Computed values

| Compound | System | Theory | Remark | Activation energy of the forward reaction [eV] |
|---|---|---|---|---|
| near-interface Si dangling bond with two O and one Si back-bonds at SiO₂ on Si(110) | 1.4 Å into the amorphous SiO2 from interface 1, total charge 0, reaction: Si-H + HCl → Si-Cl + H2 | RPBE | one path at one site in one model; not checked against measurements | 1.27 |